DFT results

formula & symmetry & theory & remark & bulk modulus [GPa] & expt. \\
\hline
trigonal Mg$_2$HgZnTe$_4$ & P3m1 & PET-MAD-S 1.6 (machine-learned potential) & - & 38 & - \\
hexagonal Sr$_3$Pt & P6$_3$22 & DFT-r2SCAN & - & 21 & - \\
monoclinic CoNi$_3$B$_4$ & Pm & PET-OMat-S (machine-learned potential) & - & 267 & - \\
TaMo3 & Immm & DFT-r2SCAN & - & 257 & - \\
orthorhombic Sr$_3$CoRh$_2$Ir$_3$Ge$_6$ & F222 & MACE-MPA-0 (machine-learned potential) & - & 77 & - \\
tetragonal MgPd$_2$In & P4/mmm & DFT-PBEsol & - & 126 & - \\
YGa3Al2 & P-3m1 & MACE-MPA-0 (machine-learned potential) & - & 73 & - \\
hexagonal SrPtZn & P6$_3$/mmc & AM05 & - & 66 & - \\
orthorhombic MoPd$_3$Rh$_5$ & Imm2 & MACE-MPA-0 (machine-learned potential) & - & 223 & - \\
monoclinic Au$_5$Cu$_2$ & C2/c & PET-OMAD-S (machine-learned potential) & - & 160 & - \\
hexagonal NbCu$_2$ & P6$_3$/mmc & DFT-PBEsol & - & 187 & - \\
Pd2AuZn & P4/mmm & DFT-HSE06 & - & 150 & - \\
monoclinic Mn$_5$Fe$_5$Ga$_2$ & C2/m & PET-OMat-S (machine-learned potential) & - & 147 & - \\
NbPd7 & I4/mmm & PET-MAD-S 1.6 (machine-learned potential) & - & 173 & - \\
monoclinic In$_3$AlGaSbAs$_4$ & Cm & MACE-MPA-0+D3(BJ) (machine-learned potential) & - & 58 & - \\
monoclinic LaYFe$_2$CGe$_2$ & Cm & PET-OMat-S (machine-learned potential) & - & 97 & - \\
LuCu6O8 & Fm-3m & DFT-HSE06 & - & 143 & - \\
tetragonal MnFe$_2$Ni$_3$ & P4/nmm & DFT-PBEsol & - & 182 & - \\
Zr6RuTeSe & P-6 & DFT-HSE06 & - & 128 & - \\
H3SBr & R3m & rev-vdW-DF2 & - & 16 & - \\
orthorhombic V$_5$Co & Cmmm & DFT-PBEsol & - & 216 & - \\
Sc2Mn2SiGe & Pmn21 & MACE-MPA-0 (machine-learned potential) & not the ground state & 88 & - \\
tetragonal Ti$_2$CrIr & P4/mmm & DFT-PBEsol & - & 218 & - \\
tetragonal InVO$_4$ & I4$_1$/a & DFT-PBEsol & - & 161 & InVO4 (CrVO4-type, Cmcm): bulk modulus 69 GPa \\